First-principles data

At the WC level, the Sc-Hf-Zn compound Sc₃HfZn₄ (space group P4/mmm, tetragonal) shows a mean density of states in a window of roughly ±0.2 eV centred on E_F of 0.902 states/eV per atom.
At the OFR2 level, the Sr-Hf-Au compound SrHfAu₂ (space group P4/mmm, tetragonal) (fixed SrHfPd₂ cell) shows a mean density of states in a window of roughly ±0.2 eV centred on E_F of 0.730 states/eV per atom.
At the HSE06 level, ZrTaGa (space group Imma) shows a mean density of states in a window of roughly ±0.2 eV centred on E_F of 0.630 states/eV per atom.
At the PBEsol+D3(BJ) level, the La-Mg-Al compound LaMg₆Al₂ (space group P4/mmm, tetragonal) (remark: doubtful) shows a mean density of states in a window of roughly ±0.2 eV centred on E_F of 0.385 states/eV per atom.